Computed values

Calculations on TaGaZn2N4 (Pmn21) with DFT (r2SCAN) yield an elastic constant (C44) of 65.2 GPa, an elastic constant (C55) of 67.9 GPa and an elastic constant (C66) of 69.1 GPa.
With r2SCAN+rVV10, we obtain for VBr3F6 (P-1) an energy above hull of 4 meV/atom, a cohesive energy of 3.38 eV/atom and a density of 3.58 g/cm³.
Calculations on Zr2TcIr (Fm-3m) with DFT (r2SCAN) yield a plasma frequency of 3.89 eV, a rms Fermi velocity of 6.73 ×10⁵ m/s and a resistivity times mean free path of 23.3 ×10⁻¹⁶ Ω m².
Calculations on AgCu3 (C2/c) with DFT (r2SCAN) yield a mean interband ε2 from 800 to 2500 nm of 3.0.
With DFT (r2SCAN), we obtain for La2Ru2GaSn (Cm) a unscreened plasma energy of free electrons of 3.11 eV, a least unscreened plasma energy over polarisations of 2.58 eV, a lowest plasmon of 14.43 eV, a sunlight absorbed by an opaque piece of 48 %, a daylight through a 10 nm film of 23 % and a width of hyperbolic range of 0.00 eV.
Calculations on moctezumite (UPbTe2O8) with r2SCAN+rVV10 shifted to the HSE06 gap yield a refractive index at long wavelengths of 2.17, an electronic permittivity of 4.69, a refractive index at 589 nm of 2.24, a birefringence at long wavelengths of 0.114, a birefringence at 589 nm of 0.127 and a Abbe number of 20.
With DFT (r2SCAN), we obtain for Pt2RhNb (P4/mmm) a formation energy of -0.66 eV/atom.
With DFT (r2SCAN), we obtain for gamma-zirconium monohydride a mean interband ε2 from 800 to 2500 nm of 23.
With r2SCAN+U, we obtain for V3FeO8 (C2) an energy above hull of 91 meV/atom and a density of 2.07 g/cm³.
With DFT (r2SCAN), we obtain for AuZn (P213) a permittivity at 633 nm (ε1) of -18 and a permittivity at 633 nm (ε2) of 23.
Calculations on IrNi2Te6 (C2/m) with r2SCAN+rVV10 yield a field gradient Vzz (Ni) of 0.93 ×10²¹ V/m², a field gradient's asymmetry (Ni) of 0.58, a quadrupole coupling size (Ni) of 3.63 MHz and a highest NQR line (Ni) of 1.91 MHz.
Calculations on C3H3AgN2 (Pbca) with r2SCAN+rVV10 yield an electron mass (along a) of 0.78 m_e, an electron mass (along b) of 1.0 m_e and an electron mass (along c) of 19 m_e.